First-principles data

amorphous indium-zinc oxide (2:1 In:Zn), O atom (bonded to 2 In and 2 Zn; 2.51 Å from the defect) at interstitial H (charge -1; as a hydroxyl; nearest metals Zn at 2.5 Å, Zn at 2.6 Å, Zn at 2.6 Å, In at 2.7 Å and In at 2.8 Å) by LAK on r2SCAN geometries (remark: such values missed their lab check; a learned potential made the glass; it may ionize in a larger cell; metals trap two of the electrons, and in HSE06 such forms are almost never as stable as charge +1) -> quadrupole coupling C_Q of ¹⁷O -2.02 MHz
Hf1 O4 Si1 in I41/amd, tetragonal, substitutional B impurity at the Si site, M_tot = 1 μ_B at q = 0, M_tot = 0 μ_B at q = -1 by HISS (remark: this method missed its lab check) -> transition level above valence band (0/-1) 1.83 eV, transition level below conduction band (0/-1) 6.38 eV
Mg1 O1, substitutional vanadium impurity at the Mg site, charge +1, spin 1, about D4h symmetry, nucleus: V with 6 O at 2.02 to 2.08 Å, part of the defect and with the most spin by r2SCAN on HSE06 geometries (remark: transition-metal guests' couplings missed their lab check; the orbital term is left out, and may be large) -> isotropic ⁵¹V hyperfine coupling a -99.4 MHz, axial ⁵¹V hyperfine coupling b (A∥ = a + 2b) 50.0 MHz
Sb6 cluster on Pt(111), unreacted adsorbed state by RPBE (remark: the same calculation in r2SCAN+rVV10 missed its lab check; a larger cell may hold a lower, longer shape) -> energy of the heaped or upright form less the flat-lying form 3.67 eV
a Ge dangling bond (backed by three O) near the interface of GeO2 on Ge(001), 3.7 Å into the amorphous GeO2 from interface 2, total charge 0, reaction: Ge• + HF → Ge-F + H by LC-ωPBE (remark: one path at one site in one model; the path isn't fully converged; not checked against measurements) -> forward barrier 1.86 eV, reverse barrier 0.82 eV
S-decorated O vacancy near the interface of amorphous HfO2 on amorphous InGaZnO4, within non-crystalline HfO2, 0.0 Å from interface no. 1 by HISS (remark: one site in one model; includes a wider rearrangement of the stack; a lower structure may be missing; the defect moves or rebonds away from this site; not checked against measurements) -> passivation reaction energy (negative if exothermic) exchanging atoms with orthorhombic S8 (Fermi level at mid-gap of amorphous InGaZnO4) -3.89 eV, passivation reaction energy (negative if exothermic) from H2S, releasing H2 (Fermi level at mid-gap of amorphous InGaZnO4) -3.40 eV
Ru substituting for Al at the Σ5 (210)[001] symmetric tilt grain boundary in CsCl-type NiAl, substituting on the most open Al site, one solute atom per 0.73 nm² by r2SCAN (remark: not checked against measurements) -> segregation energy from a substitutional site in bulk NiAl (negative if bound) -0.79 eV
ordered Hf0.5Zr0.5O2 in Pc, monoclinic, substitutional W impurity at the Hf site neighboring a substitutional La impurity at the Zr site, atomically ordered alloy, global-minimum geometry for each charge state q by r2SCAN (remark: not checked against measurements) -> transition level above valence band (+1/0) 2.57 eV, pressure coefficient of the transition level's height above the valence band (+1/0) -2 meV/GPa, pressure coefficient of the transition level's depth below the conduction band (+1/0) 15 meV/GPa